Q: What does transition-state theory on optB88-vdW//r²SCAN+rVV10 give for the reaction N-H* + MoO2Cl2 → N-MoO2Cl* + HCl at a full inhibitor layer of 1,2,4-triazole (bound by triazole + NH2* → C2H2N3* + NH3; 3.4 per nm²) on a-Si3N4 surface bearing 4.3 NH2 groups and 4.3 NH groups per nm² (1.16 nm² cell, gas at 10 Pa) (remark: not checked against measurements; its edge-sharing tetrahedra may be unusually reactive; one patch of a glass that a learned potential made; other bonds change too; the slab has a lower form; with estimated vibrations)?
A: The base-10 logarithm of the per-site net rate in s⁻¹ at 250 °C, assuming no competing reactions is -4.8, the base-10 logarithm of the per-site net rate in s⁻¹ at 400 °C, assuming no competing reactions is -3.8 and the base-10 logarithm of the per-site net rate in s⁻¹ at 550 °C, assuming no competing reactions is -3.2.